First-principles data

Q: What does HSEsol give for the (11-20) Co4Pd surface (R-3m, No. 166) (film 6.3 angstroms in thickness)?
A: The electron work function is 4.5 eV.

Measurements on U2PN2 (P-3m1) find an ordered moment of 1.7 μB (for U, 4.2 K).
Task: estimate the r²SCAN result for U2PN2 (I4/mmm, No. 139).
Answer: density of states N(E) averaged over approximately E_F ± 0.4 eV 0.829 states/eV per atom, spin polarization P close to the Fermi level 98.12 % and maximum local spin moment 1.275 μB

Task: estimate the r²SCAN+D3(BJ)-ATM result for the (100) surface of Cs2VF4 (I4/mmm) (6.3 Å film) (remark: not the ground state).
Answer: maximum local spin moment 2.424 μB

Task: estimate the LDA result for a substitutional Mo impurity at the Nb site (site 1 of 5) in Nb14VPt (P4/mmm, No. 123) (sublattice concentration 1/28) (remark: doubtful: it includes the strain energy of another functional's geometry).
Answer: substitution energy E_sub -0.2 eV

Task: estimate the SCAN+rVV10 result for the (11-20) surface of Ba2MgAu (R3m) (14.2 Å film).
Answer: density of states N(E) averaged over approximately E_F ± 0.2 eV 0.877 states/eV per atom

Task: estimate the DD-RSH-CAM result for Zr3S2Se4 (P3m1).
Answer: calculated widest gap in the density of states around E_F 1.026 eV and calculated HOMO-LUMO gap 1.026 eV

Q: What does optB88-vdW give for the (100) SrYSe2F surface (P4/nmm, No. 129) (film 8.1 angstroms in thickness)?
A: The conduction band minimum below the vacuum level is 3.9 eV.

Q: What does LDA give for a neutral Te vacancy in NbTeBr3 (P2/c) (40-atom cell, from the pure elements) (remark: doubtful: it includes the strain energy of another functional's geometry)?
A: The E_f is 1.0 eV.